DFT results

1. a shorted capacitor of wurtzite GaN (0001) between C-ended TiC(111) electrodes, 8 cation planes thick, rock-salt TiC strained to fit the film, single domain, at the interface that the polarization points toward: r2SCAN+rVV10 (remark: not checked against measurements; an interface reacted; the film reconstructed here) 2D density of N(film)···C(electrode) close contacts 11.4 per nm², minimum distance between N in the film and C in the electrode 1.28 Å, average contact length d_avg from nitrogen in the film to carbon in the electrode 1.28 Å, 2D density of Ga(film)···C(electrode) close contacts 34.2 per nm², minimum distance between Ga in the film and C in the electrode 2.12 Å, average contact length d_avg from gallium in the film to carbon in the electrode 2.18 Å